DFT results

F substituting for O in Sc3ZnO (P63/m) (1 in 6) was studied in r2SCAN, where its density of electronic states g(E) within roughly 0.4 eV on either side of the Fermi level equals 0.877 states/eV per atom.

A neutral Ag vacancy (next to 3 Ag and 5 Au) in Ba2Au5Ag5 (Pmmm) (24-atom cell) was studied in r2SCAN, where its density of electronic states g(E) within roughly 0.4 eV on either side of the Fermi level equals 0.366 states/eV per atom.